Computed values

| Formula | Symmetry | System | Method | Density of states within about 0.2 eV of the Fermi level [states/eV per atom] | Mean Fermi velocity [10⁵ m/s] |
|---|---|---|---|---|---|
| AuCdRhY | Pmmm, #47 | - | DFT-HSE06 | 0.480 | 6.218 |
| AgAlCuIr | F-43m, #216 | using the IrPdCuAl cell parameters | DFT-PBEsol | 0.342 | 7.619 |